Relaxed structures from a DFT study of interstitial Si at the Si core of the basal 90° Shockley partial in SiC (P63mc)

They can include metastable forms and reference structures, such as a clean host or a free molecule. Learned potentials proposed many of the starting structures, and made any amorphous part.

The defect in the dipole's cell (C448Si449, charge +2), relaxed in r2SCAN:
897
Lattice="19.5304 -20.1947 -1.4829 17.7455 20.1947 1.5496 0 0 12.3107" pbc="T T T"
C 7.02 -2.982 -0.083
Si 5.346 -2.253 -0.1
C 19.124 -17.966 -0.016
Si 20.922 -17.339 -0.023
C 15.697 -15.426 0.002
C 20.993 -15.445 -0.003
Si 17.475 -14.797 0.004
Si 22.786 -14.819 0
C 17.501 -12.908 0.019
C 22.819 -12.912 0.023
Si 15.738 -12.278 0.023
Si 21.046 -12.281 0.024
Si 26.392 -12.304 0.044
C 10.426 -10.428 0.027
C 15.733 -10.402 0.036
C 21.052 -10.385 0.039
C 26.402 -10.381 0.048
Si 13.959 -9.785 0.037
Si 19.27 -9.759 0.041
Si 24.621 -9.737 0.046
C 8.647 -7.962 0.006
Si 10.417 -7.363 0.038
C 31.85 -5.327 0.045
Si 6.942 -4.855 -0.032
Si 28.207 -4.591 0.035
C 33.82 -2.82 0.029
C 28.237 -2.622 -0.006
Si 32.083 -2.165 0.04
C 13.934 -7.909 0.052
C 19.243 -7.864 0.057
C 24.617 -7.815 0.056
C 29.987 -7.821 0.054
Si 15.687 -7.263 0.059
Si 21.012 -7.231 0.06
Si 26.402 -7.165 0.055
C 10.41 -5.515 0.061
C 15.631 -5.38 0.081
C 20.95 -5.339 0.076
C 26.388 -5.228 0.06
Si 12.133 -4.823 0.082
Si 17.374 -4.73 0.083
Si 22.712 -4.693 0.083
C 12.077 -2.938 0.127
C 17.252 -2.837 0.103
C 22.545 -2.798 0.132
Si 15.457 -2.22 0.116
Si 20.73 -2.186 0.115
Si 26.255 -2.085 0.08
C 15.229 -0.334 0.143
C 20.521 -0.302 0.127
Si 18.721 0.328 0.12
Si 24.032 0.405 0.123
Si 10.317 -2.409 0.153
C 26.012 -0.204 0.183
Si 13.406 0.28 0.192
C 9.892 -0.575 0.449
C 8.309 -0.559 1.102
Si 7.894 -2.393 1.443
C 2.95 -0.316 1.421
C 29.706 -0.221 1.445
Si 4.774 0.297 1.37
C 4.947 2.189 1.435
Si 6.784 2.773 1.44
Si 18.269 -17.328 1.525
C 23.664 -15.463 1.535
C 18.337 -15.439 1.539
Si 14.841 -14.776 1.545
Si 20.121 -14.807 1.54
Si 7.769 -7.355 1.538
C 7.783 -5.501 1.522
C 4.455 -2.877 1.451
Si 2.738 -2.213 1.458
Si 29.25 -2.092 1.54
C 34.929 -0.292 1.533
Si 36.726 0.336 1.526
Si 31.516 0.389 1.511
C 31.607 2.273 1.536
Si 33.392 2.888 1.54
C 6.823 4.684 1.495
Si 10.436 10.44 1.544
C 15.812 12.309 1.534
C 21.107 12.281 1.535
Si 17.598 12.929 1.531
Si 22.878 12.884 1.536
Si 12.262 12.965 1.536
C 17.665 14.823 1.513
C 22.917 14.76 1.513
Si 14.143 15.475 1.52
Si 19.456 15.451 1.506
C 19.582 17.348 1.477
Si 17.848 17.995 1.485
C 14.857 -12.899 1.559
C 20.154 -12.909 1.559
C 25.492 -12.934 1.576
Si 13.092 -12.277 1.561
Si 18.386 -12.281 1.562
Si 23.716 -12.286 1.567
C 13.085 -10.415 1.572
C 18.386 -10.394 1.577
C 23.727 -10.378 1.581
Si 11.31 -9.815 1.569
Si 16.61 -9.768 1.579
Si 21.942 -9.749 1.581
Si 27.294 -9.738 1.59
C 11.297 -7.956 1.578
C 16.58 -7.88 1.595
C 21.926 -7.843 1.595
C 27.301 -7.803 1.593
Si 13.047 -7.304 1.593
Si 18.341 -7.246 1.599
Si 23.705 -7.202 1.598
Si 29.091 -7.173 1.591
C 13.01 -5.432 1.617
C 18.278 -5.359 1.617
C 23.662 -5.297 1.61
C 29.112 -5.234 1.582
Si 9.543 -4.921 1.601
Si 14.739 -4.756 1.624
Si 20.031 -4.716 1.62
Si 30.956 -4.674 1.575
Si 25.446 -4.637 1.611
C 19.89 -2.825 1.643
C 31.046 -2.767 1.553
C 25.362 -2.729 1.625
Si 18.086 -2.203 1.645
Si 23.472 -2.158 1.634
Si 34.731 -2.19 1.557
Si 21.395 0.345 1.642
C 10.501 2.088 1.645
C 15.917 2.204 1.641
C 21.237 2.233 1.621
C 26.434 2.376 1.628
Si 12.291 2.773 1.642
Si 17.675 2.843 1.628
Si 22.972 2.882 1.623
Si 28.161 3.022 1.577
C 12.23 4.677 1.6
C 17.601 4.73 1.602
C 22.914 4.758 1.596
C 28.18 4.856 1.556
Si 8.628 5.294 1.56
Si 14.011 5.335 1.597
Si 19.363 5.372 1.597
Si 24.659 5.417 1.586
Si 29.949 5.448 1.562
C 8.637 7.229 1.554
C 13.989 7.243 1.575
C 19.334 7.261 1.578
C 24.643 7.284 1.572
C 29.953 7.309 1.569
Si 12.203 7.867 1.567
Si 17.553 7.883 1.574
Si 22.867 7.893 1.575
Si 28.178 7.913 1.57
C 12.211 9.782 1.551
C 17.554 9.772 1.556
C 22.86 9.761 1.561
Si 15.781 10.407 1.551
Si 21.092 10.396 1.554
Si 26.396 10.372 1.566
C 9.559 -3.091 1.664
C 14.634 -2.864 1.652
Si 12.853 -2.262 1.676
C 17.88 -0.317 1.654
C 23.242 -0.275 1.655
Si 16.072 0.311 1.672
C 12.56 -0.378 1.758
Si 10.694 0.186 1.889
Si 26.664 0.544 1.856
Si 7.497 0.209 2.749
C 5.629 -0.358 2.88
Si 28.852 0.549 2.9
Si 6.942 -4.856 3.046
C 7.02 -2.983 2.995
Si 5.347 -2.253 2.978
C 0.294 -0.302 2.993
Si 2.1 0.325 2.972
C 7.687 2.109 2.97
C 2.257 2.218 2.993
Si 4.069 2.833 2.983
Si 5.936 5.341 3.036
C 20.305 14.805 3.048
Si 22.085 15.421 3.044
C 16.942 17.36 3.034
C 19.121 -17.967 3.06
Si 20.92 -17.34 3.053
C 15.695 -15.428 3.08
C 20.992 -15.446 3.074
Si 17.472 -14.799 3.081
Si 22.785 -14.82 3.078
C 17.501 -12.909 3.097
C 22.819 -12.913 3.101
Si 15.738 -12.278 3.101
Si 21.045 -12.281 3.101
Si 26.392 -12.305 3.123
C 10.426 -10.429 3.106
C 15.733 -10.402 3.115
C 21.052 -10.386 3.117
C 26.401 -10.383 3.127
Si 13.959 -9.786 3.115
Si 19.27 -9.759 3.119
Si 24.62 -9.739 3.124
C 8.647 -7.962 3.083
C 13.934 -7.909 3.13
C 19.244 -7.863 3.134
C 24.616 -7.819 3.135
C 29.982 -7.819 3.132
Si 10.417 -7.364 3.116
Si 15.687 -7.264 3.137
Si 21.015 -7.229 3.137
Si 26.401 -7.171 3.136
C 10.41 -5.515 3.139
C 31.836 -5.319 3.116
C 26.386 -5.245 3.145
Si 28.19 -4.583 3.119
C 33.775 -2.814 3.089
C 28.186 -2.598 3.096
Si 32.01 -2.163 3.087
C 32.283 -0.272 3.05
Si 34.085 0.35 3.065
C 34.225 2.239 3.075
C 29.022 2.391 3.077
Si 9.541 2.697 3.138
Si 30.783 2.946 3.083
C 9.526 4.633 3.117
C 14.924 4.714 3.141
C 20.264 4.74 3.136
C 25.542 4.817 3.131
C 30.817 4.81 3.092
Si 11.316 5.301 3.13
Si 16.695 5.358 3.135
Si 22.018 5.385 3.131
Si 27.295 5.459 3.105
C 11.309 7.226 3.108
C 16.667 7.255 3.115
C 21.993 7.266 3.115
C 27.294 7.313 3.107
Si 9.531 7.872 3.094
Si 14.881 7.874 3.111
Si 20.215 7.886 3.112
Si 25.517 7.903 3.112
C 9.539 9.798 3.082
C 14.886 9.773 3.093
C 20.211 9.767 3.096
C 25.51 9.761 3.105
Si 13.111 10.414 3.088
Si 18.442 10.403 3.091
Si 23.739 10.383 3.097
C 13.141 12.326 3.076
C 18.468 12.298 3.072
C 23.743 12.254 3.079
Si 14.937 12.938 3.072
Si 20.244 12.917 3.07
C 15.005 14.835 3.059
Si 16.81 15.461 3.051
C 15.63 -5.381 3.158
C 20.957 -5.335 3.152
Si 12.133 -4.824 3.16
Si 17.372 -4.731 3.159
Si 22.724 -4.691 3.152
C 12.077 -2.939 3.206
C 17.244 -2.84 3.177
C 22.602 -2.794 3.164
Si 10.317 -2.409 3.231
Si 15.454 -2.22 3.192
Si 20.759 -2.188 3.168
Si 26.219 -2.081 3.184
C 15.225 -0.335 3.218
C 20.547 -0.303 3.17
Si 18.733 0.326 3.178
Si 24.026 0.372 3.227
C 13.229 2.173 3.193
C 18.585 2.218 3.164
C 23.855 2.259 3.167
Si 14.998 2.822 3.174
Si 20.333 2.857 3.157
Si 25.559 2.963 3.162
C 25.831 -0.226 3.317
Si 13.404 0.28 3.269
C 9.892 -0.575 3.527
C 8.31 -0.558 4.18
Si 4.774 0.297 4.449
C 4.456 -2.877 4.53
Si 7.894 -2.392 4.521
Si 2.739 -2.213 4.536
C 2.95 -0.316 4.5
C 29.631 -0.195 4.469
C 4.947 2.189 4.513
Si 6.784 2.773 4.519
Si 18.266 -17.328 4.6
C 23.664 -15.464 4.613
C 18.336 -15.439 4.617
Si 14.838 -14.78 4.621
Si 20.121 -14.807 4.617
C 14.856 -12.902 4.636
C 20.154 -12.909 4.636
Si 13.09 -12.281 4.639
Si 18.386 -12.281 4.639
Si 23.716 -12.287 4.646
Si 11.31 -9.816 4.648
Si 7.769 -7.356 4.616
C 7.783 -5.501 4.6
C 31.031 -2.758 4.629
Si 34.725 -2.19 4.614
Si 29.229 -2.058 4.608
C 34.917 -0.292 4.6
Si 36.719 0.337 4.598
Si 31.435 0.387 4.561
C 31.6 2.27 4.609
Si 33.38 2.883 4.615
Si 28.167 3.013 4.629
C 6.823 4.684 4.573
C 28.177 4.853 4.634
Si 8.628 5.294 4.638
Si 29.949 5.444 4.635
C 8.637 7.228 4.632
C 29.952 7.308 4.647
Si 12.203 7.867 4.645
Si 28.178 7.911 4.649
C 12.209 9.781 4.628
C 17.554 9.771 4.633
C 22.859 9.762 4.637
Si 10.434 10.441 4.622
Si 15.782 10.405 4.629
Si 21.091 10.396 4.632
Si 26.396 10.372 4.644
C 15.814 12.306 4.612
C 21.107 12.281 4.613
Si 17.599 12.928 4.608
Si 22.878 12.884 4.614
Si 12.257 12.969 4.611
C 17.668 14.821 4.59
C 22.918 14.76 4.591
Si 14.13 15.478 4.591
Si 19.458 15.45 4.583
C 19.587 17.348 4.555
Si 17.854 17.995 4.561
C 25.491 -12.934 4.655
C 13.084 -10.418 4.651
C 18.386 -10.394 4.654
C 23.726 -10.379 4.659
Si 16.61 -9.768 4.657
Si 21.941 -9.75 4.659
Si 27.294 -9.737 4.67
C 11.298 -7.956 4.656
C 16.58 -7.88 4.673
C 21.923 -7.845 4.674
C 27.299 -7.802 4.676
Si 13.047 -7.304 4.671
Si 18.341 -7.245 4.676
Si 23.701 -7.205 4.677
Si 29.088 -7.168 4.669
C 13.011 -5.432 4.695
C 18.278 -5.358 4.693
C 23.655 -5.303 4.69
C 29.105 -5.227 4.661
Si 9.543 -4.921 4.679
Si 14.74 -4.756 4.701
Si 20.031 -4.715 4.691
Si 30.947 -4.665 4.65
Si 25.436 -4.646 4.69
C 9.559 -3.091 4.742
C 14.635 -2.863 4.731
C 19.891 -2.822 4.695
C 25.333 -2.75 4.712
Si 18.086 -2.201 4.708
Si 23.445 -2.156 4.707
C 17.88 -0.316 4.716
C 23.151 -0.279 4.724
Si 16.072 0.311 4.742
Si 21.357 0.343 4.712
C 10.502 2.087 4.723
C 15.916 2.204 4.714
C 21.222 2.234 4.699
C 26.429 2.368 4.7
Si 12.291 2.772 4.72
Si 17.673 2.843 4.699
Si 22.957 2.884 4.695
C 12.23 4.677 4.678
C 17.6 4.73 4.676
C 22.908 4.761 4.673
Si 14.011 5.335 4.675
Si 19.362 5.371 4.67
Si 24.653 5.421 4.668
C 13.989 7.243 4.653
C 19.334 7.261 4.652
C 24.641 7.288 4.655
Si 17.554 7.882 4.65
Si 22.865 7.894 4.651
Si 12.854 -2.262 4.754
C 12.562 -0.378 4.836
Si 26.583 0.525 4.924
Si 10.695 0.186 4.967
Si 7.498 0.209 5.827
C 5.63 -0.358 5.958
Si 2.097 0.325 6.048
Si 28.813 0.534 5.969
C 7.687 2.109 6.048
C 19.12 -17.967 6.136
Si 20.919 -17.34 6.13
Si 6.942 -4.856 6.124
C 7.02 -2.983 6.073
C 33.806 -2.816 6.147
Si 5.347 -2.253 6.056
Si 32.062 -2.158 6.127
C 32.271 -0.264 6.1
Si 34.073 0.353 6.129
C 2.255 2.217 6.069
C 34.223 2.24 6.15
C 29.013 2.375 6.146
Si 4.068 2.832 6.06
Si 30.777 2.937 6.149
Si 5.936 5.341 6.114
C 13.141 12.326 6.149
Si 14.937 12.939 6.146
Si 20.244 12.917 6.148
C 15.004 14.836 6.128
C 20.305 14.805 6.127
Si 22.085 15.421 6.122
Si 16.808 15.462 6.123
C 16.939 17.361 6.098
C 15.696 -15.427 6.157
C 20.992 -15.446 6.152
Si 17.473 -14.798 6.158
Si 22.785 -14.819 6.156
C 17.501 -12.908 6.175
C 22.819 -12.913 6.18
Si 15.737 -12.28 6.177
Si 21.045 -12.282 6.179
Si 26.392 -12.304 6.201
C 10.426 -10.432 6.184
C 15.733 -10.403 6.192
C 21.051 -10.387 6.195
C 26.401 -10.382 6.207
Si 13.959 -9.786 6.193
Si 19.269 -9.76 6.196
Si 24.62 -9.738 6.202
C 8.648 -7.962 6.161
C 13.935 -7.909 6.208
C 19.241 -7.864 6.212
C 24.615 -7.817 6.214
C 29.985 -7.819 6.205
Si 10.418 -7.363 6.194
Si 15.688 -7.263 6.214
Si 21.01 -7.232 6.215
Si 26.399 -7.164 6.218
C 10.41 -5.515 6.216
C 15.632 -5.38 6.235
C 20.946 -5.34 6.229
C 31.845 -5.323 6.181
C 26.379 -5.23 6.231
Si 12.133 -4.823 6.238
Si 17.375 -4.729 6.236
Si 22.707 -4.696 6.227
Si 28.191 -4.572 6.203
C 22.534 -2.8 6.214
C 28.202 -2.593 6.205
Si 20.721 -2.183 6.23
C 20.496 -0.3 6.237
C 18.571 2.22 6.239
C 23.832 2.267 6.246
Si 9.541 2.697 6.216
Si 20.315 2.863 6.228
Si 25.551 2.947 6.228
C 9.526 4.633 6.195
C 14.925 4.713 6.219
C 20.257 4.745 6.211
C 25.539 4.805 6.213
C 30.813 4.803 6.169
Si 11.316 5.301 6.208
Si 16.697 5.357 6.212
Si 22.008 5.396 6.202
Si 27.295 5.447 6.183
C 11.309 7.226 6.186
C 16.668 7.254 6.192
C 21.989 7.273 6.189
C 27.293 7.304 6.188
Si 9.531 7.872 6.171
Si 14.882 7.874 6.189
Si 20.212 7.888 6.189
Si 25.517 7.903 6.191
C 9.539 9.798 6.16
C 14.886 9.773 6.17
C 20.209 9.768 6.173
C 25.511 9.76 6.184
Si 13.111 10.415 6.164
Si 18.441 10.404 6.169
Si 23.739 10.381 6.175
C 18.468 12.298 6.15
C 23.743 12.253 6.157
C 12.078 -2.938 6.284
C 17.255 -2.835 6.253
Si 10.317 -2.409 6.309
Si 15.459 -2.219 6.269
Si 26.162 -2.085 6.27
C 15.232 -0.333 6.295
C 25.678 -0.252 6.331
Si 13.408 0.28 6.346
Si 18.709 0.328 6.251
Si 23.912 0.376 6.278
C 13.231 2.173 6.27
Si 15 2.822 6.251
C 9.893 -0.575 6.605
C 8.31 -0.559 7.258
Si 4.773 0.296 7.525
C 4.454 -2.877 7.606
Si 7.894 -2.392 7.599
Si 2.736 -2.213 7.612
Si 29.427 -2.082 7.62
C 2.949 -0.316 7.576
C 29.658 -0.174 7.565
Si 31.465 0.397 7.625
C 4.947 2.189 7.59
Si 6.784 2.773 7.596
C 19.582 17.349 7.631
Si 17.846 17.996 7.635
C 18.031 19.893 7.618
Si 18.27 -17.328 7.678
C 23.664 -15.464 7.69
C 18.337 -15.439 7.694
Si 14.839 -14.782 7.698
Si 20.122 -14.807 7.695
C 14.854 -12.905 7.714
C 20.154 -12.909 7.714
C 25.491 -12.934 7.733
Si 13.089 -12.283 7.715
Si 18.386 -12.281 7.716
Si 23.716 -12.285 7.724
C 13.084 -10.419 7.728
C 18.386 -10.394 7.732
C 23.727 -10.376 7.738
Si 11.31 -9.816 7.724
Si 16.61 -9.768 7.734
Si 21.94 -9.751 7.737
Si 27.295 -9.733 7.748
C 11.298 -7.956 7.733
Si 7.769 -7.356 7.694
Si 13.048 -7.304 7.748
Si 29.097 -7.168 7.742
C 7.783 -5.501 7.677
C 29.128 -5.23 7.728
Si 30.977 -4.67 7.716
C 25.16 -2.755 7.73
C 31.158 -2.769 7.66
Si 34.723 -2.188 7.691
Si 23.326 -2.147 7.747
C 34.906 -0.29 7.673
Si 36.714 0.337 7.674
C 31.606 2.275 7.685
Si 33.386 2.887 7.69
Si 28.162 2.977 7.691
C 6.823 4.684 7.651
C 22.894 4.783 7.742
C 28.172 4.824 7.717
Si 8.628 5.294 7.716
Si 19.362 5.372 7.749
Si 24.647 5.422 7.742
Si 29.944 5.432 7.709
C 8.637 7.229 7.709
C 13.99 7.243 7.73
C 19.335 7.262 7.731
C 24.64 7.287 7.732
C 29.949 7.298 7.725
Si 12.203 7.867 7.723
Si 17.554 7.882 7.729
Si 22.863 7.893 7.728
Si 28.176 7.907 7.727
C 12.21 9.782 7.705
C 17.553 9.772 7.711
C 22.858 9.761 7.715
Si 10.435 10.442 7.698
Si 15.781 10.407 7.706
Si 21.091 10.396 7.71
Si 26.396 10.371 7.722
C 15.812 12.309 7.688
C 21.107 12.281 7.691
Si 17.598 12.93 7.685
Si 22.878 12.884 7.691
Si 12.26 12.968 7.683
C 17.665 14.823 7.666
C 22.918 14.759 7.669
Si 14.137 15.479 7.66
Si 19.456 15.451 7.66
C 16.58 -7.88 7.751
C 21.919 -7.848 7.752
C 27.304 -7.794 7.753
Si 18.341 -7.244 7.754
Si 23.695 -7.207 7.754
C 13.012 -5.431 7.772
C 18.278 -5.356 7.771
C 23.639 -5.31 7.769
Si 9.543 -4.921 7.756
Si 14.741 -4.755 7.779
Si 20.03 -4.713 7.772
Si 25.408 -4.638 7.77
C 9.559 -3.091 7.82
C 14.638 -2.862 7.808
C 19.898 -2.816 7.786
Si 12.856 -2.261 7.831
Si 18.089 -2.198 7.794
C 17.883 -0.312 7.805
C 23.052 -0.264 7.789
Si 16.073 0.312 7.825
Si 21.294 0.352 7.777
C 10.503 2.088 7.801
C 15.915 2.205 7.795
C 21.195 2.243 7.771
C 26.435 2.306 7.77
Si 12.292 2.772 7.798
Si 17.672 2.844 7.78
Si 22.92 2.919 7.758
C 12.231 4.677 7.755
C 17.6 4.731 7.756
Si 14.012 5.335 7.753
C 12.564 -0.378 7.913
Si 26.365 0.442 7.878
Si 10.696 0.186 8.044
Si 7.497 0.209 8.905
C 5.629 -0.358 9.035
Si 5.346 -2.253 9.133
Si 2.096 0.325 9.124
C 7.687 2.109 9.125
C 2.255 2.217 9.146
Si 4.068 2.832 9.137
C 19.123 -17.966 9.215
Si 20.921 -17.339 9.208
C 15.698 -15.424 9.236
C 20.993 -15.446 9.23
Si 17.476 -14.796 9.236
Si 22.786 -14.819 9.233
C 8.648 -7.962 9.239
Si 6.942 -4.856 9.201
C 7.019 -2.983 9.15
C 33.807 -2.813 9.242
C 28.697 -2.663 9.246
Si 32.063 -2.163 9.232
C 32.267 -0.264 9.191
Si 34.083 0.354 9.212
Si 29.005 0.536 9.156
C 34.225 2.241 9.229
C 29.005 2.355 9.236
Si 30.793 2.934 9.229
C 30.809 4.795 9.248
Si 5.936 5.341 9.191
Si 9.531 7.873 9.249
C 9.539 9.8 9.237
C 14.886 9.774 9.248
Si 13.111 10.416 9.242
Si 18.441 10.405 9.246
C 13.14 12.33 9.226
C 18.467 12.299 9.227
C 23.743 12.252 9.235
Si 14.936 12.941 9.223
Si 20.244 12.917 9.225
C 15.002 14.84 9.206
C 20.304 14.806 9.204
Si 22.084 15.421 9.199
Si 16.807 15.464 9.201
C 16.936 17.363 9.179
C 17.501 -12.908 9.253
C 22.819 -12.912 9.257
Si 15.737 -12.28 9.254
Si 21.045 -12.282 9.257
Si 26.392 -12.304 9.278
C 10.427 -10.431 9.259
C 15.732 -10.403 9.269
C 21.051 -10.387 9.273
C 26.402 -10.381 9.283
Si 13.959 -9.786 9.269
Si 19.269 -9.759 9.274
Si 24.624 -9.733 9.279
C 13.935 -7.909 9.285
C 19.241 -7.863 9.29
C 24.622 -7.805 9.29
C 29.987 -7.819 9.283
Si 10.418 -7.363 9.271
Si 15.688 -7.263 9.292
Si 21.01 -7.23 9.293
Si 26.41 -7.144 9.292
C 10.41 -5.515 9.294
C 15.632 -5.379 9.314
C 20.946 -5.335 9.309
C 31.848 -5.316 9.265
C 26.402 -5.177 9.301
Si 12.134 -4.823 9.315
Si 17.375 -4.728 9.315
Si 22.708 -4.693 9.312
Si 28.259 -4.561 9.273
C 17.254 -2.835 9.335
C 22.56 -2.787 9.336
Si 15.46 -2.219 9.349
Si 20.729 -2.176 9.333
Si 25.558 -1.947 9.33
Si 27.555 -1.247 9.305
C 20.515 -0.291 9.349
Si 18.715 0.331 9.347
Si 23.743 0.49 9.339
C 13.231 2.173 9.349
C 18.572 2.222 9.325
C 23.771 2.342 9.308
Si 9.541 2.697 9.293
Si 15 2.822 9.331
Si 20.316 2.864 9.316
Si 25.534 2.936 9.295
C 9.526 4.633 9.272
C 14.925 4.714 9.297
C 20.258 4.746 9.294
C 25.536 4.796 9.278
Si 11.316 5.302 9.285
Si 16.697 5.358 9.292
Si 22.009 5.395 9.288
Si 27.292 5.44 9.257
C 11.309 7.227 9.264
C 16.668 7.255 9.271
C 21.989 7.272 9.271
C 27.292 7.299 9.264
Si 14.882 7.875 9.266
Si 20.212 7.888 9.268
Si 25.517 7.901 9.267
C 20.209 9.768 9.251
C 25.512 9.759 9.261
Si 23.739 10.381 9.253
C 12.078 -2.938 9.361
Si 10.318 -2.409 9.386
C 15.232 -0.333 9.376
C 25.419 -0.068 9.374
Si 13.408 0.28 9.425
C 9.893 -0.575 9.682
C 8.31 -0.559 10.335
Si 4.773 0.296 10.603
C 4.453 -2.877 10.684
Si 7.894 -2.392 10.675
Si 2.736 -2.212 10.69
C 2.948 -0.316 10.654
C 29.733 -0.195 10.733
C 4.947 2.189 10.667
Si 6.783 2.773 10.673
C 6.823 4.684 10.728
C 17.664 14.824 10.744
C 22.917 14.76 10.746
Si 14.141 15.48 10.744
Si 19.456 15.451 10.738
C 19.581 17.349 10.709
Si 17.846 17.996 10.714
C 18.031 19.894 10.692
Si 18.274 -17.326 10.758
C 23.664 -15.464 10.768
C 18.339 -15.438 10.772
Si 14.843 -14.779 10.778
Si 20.123 -14.806 10.773
C 14.854 -12.902 10.792
C 20.155 -12.909 10.792
C 25.491 -12.934 10.809
Si 13.09 -12.279 10.793
Si 18.387 -12.28 10.794
Si 23.717 -12.285 10.8
C 13.084 -10.417 10.804
C 18.386 -10.394 10.81
C 23.727 -10.375 10.813
Si 11.31 -9.815 10.801
Si 16.61 -9.768 10.812
Si 21.941 -9.75 10.814
Si 27.295 -9.734 10.823
C 11.298 -7.956 10.81
C 16.58 -7.88 10.828
C 21.922 -7.845 10.828
C 27.305 -7.794 10.826
Si 7.769 -7.356 10.771
Si 13.048 -7.304 10.825
Si 18.341 -7.244 10.832
Si 23.699 -7.203 10.831
Si 29.1 -7.172 10.823
C 7.783 -5.501 10.755
C 13.011 -5.431 10.85
C 23.647 -5.302 10.844
C 29.135 -5.235 10.818
Si 9.543 -4.921 10.834
Si 30.987 -4.68 10.815
Si 25.418 -4.627 10.848
C 31.179 -2.778 10.83
Si 34.728 -2.188 10.781
C 34.917 -0.29 10.753
Si 36.721 0.337 10.752
Si 31.547 0.399 10.76
Si 26.444 0.451 10.808
C 26.442 2.318 10.819
C 31.615 2.278 10.773
Si 33.399 2.892 10.773
Si 28.157 2.987 10.775
C 12.23 4.677 10.833
C 17.601 4.731 10.836
C 22.9 4.782 10.839
C 28.175 4.828 10.792
Si 8.628 5.294 10.793
Si 14.012 5.335 10.831
Si 19.362 5.373 10.831
Si 24.653 5.417 10.82
Si 29.944 5.437 10.787
C 8.637 7.23 10.787
C 13.99 7.243 10.808
C 19.334 7.262 10.811
C 24.642 7.284 10.807
C 29.95 7.3 10.802
Si 12.203 7.868 10.8
Si 17.553 7.883 10.807
Si 22.865 7.892 10.808
Si 28.176 7.909 10.802
C 12.211 9.783 10.783
C 17.553 9.773 10.789
C 22.859 9.761 10.794
Si 10.436 10.442 10.775
Si 15.781 10.407 10.784
Si 21.091 10.396 10.787
Si 26.396 10.371 10.799
C 15.811 12.31 10.766
C 21.106 12.281 10.768
Si 17.597 12.93 10.763
Si 22.878 12.884 10.769
Si 12.261 12.969 10.763
C 18.278 -5.357 10.85
Si 14.74 -4.755 10.857
Si 20.03 -4.713 10.853
C 9.559 -3.091 10.897
C 14.637 -2.862 10.886
C 19.897 -2.818 10.874
C 25.189 -2.731 10.945
Si 12.855 -2.261 10.909
Si 18.089 -2.199 10.877
Si 23.349 -2.145 10.921
Si 29.454 -2.117 10.851
C 17.883 -0.313 10.891
C 23.123 -0.257 10.93
Si 16.073 0.312 10.907
Si 21.33 0.355 10.909
C 10.502 2.088 10.879
C 15.916 2.205 10.875
C 21.209 2.243 10.864
Si 12.292 2.773 10.876
Si 17.673 2.844 10.862
Si 22.933 2.919 10.861
C 12.563 -0.378 10.991
Si 10.695 0.186 11.122
Si 7.497 0.209 11.982
C 5.629 -0.358 12.113
C 0.288 -0.301 12.224
Si 2.098 0.325 12.203
C 7.687 2.109 12.202
C 2.256 2.218 12.225
Si 4.069 2.833 12.215
C 32.327 -0.268 12.297
Si 34.112 0.351 12.303
Si 29.159 0.574 12.253
C 34.233 2.241 12.31
C 28.995 2.364 12.32
Si 30.805 2.951 12.317
C 9.526 4.633 12.35
C 30.808 4.805 12.327
Si 5.936 5.341 12.269
Si 27.298 5.453 12.334
C 11.309 7.227 12.341
C 16.667 7.255 12.349
C 27.294 7.308 12.339
Si 9.531 7.873 12.326
Si 14.882 7.875 12.344
Si 20.213 7.888 12.347
Si 25.518 7.903 12.343
C 9.54 9.8 12.315
C 14.886 9.774 12.326
C 20.209 9.768 12.329
C 25.511 9.76 12.338
Si 13.111 10.416 12.32
Si 18.441 10.405 12.324
Si 23.739 10.381 12.33
C 13.14 12.329 12.306
C 18.466 12.299 12.305
C 23.743 12.253 12.313
Si 14.937 12.941 12.303
Si 20.244 12.917 12.303
C 15.003 14.839 12.288
C 20.303 14.806 12.281
Si 22.084 15.421 12.277
Si 16.809 15.463 12.282
C 16.939 17.362 12.261
C 13.23 2.173 12.427
C 18.579 2.22 12.405
C 23.86 2.273 12.384
Si 9.541 2.697 12.371
Si 15 2.822 12.409
Si 20.324 2.863 12.4
Si 25.576 2.939 12.384
C 14.925 4.714 12.375
C 20.261 4.745 12.375
C 25.55 4.799 12.352
Si 11.316 5.302 12.363
Si 16.696 5.358 12.37
Si 22.012 5.395 12.373
C 21.99 7.272 12.352
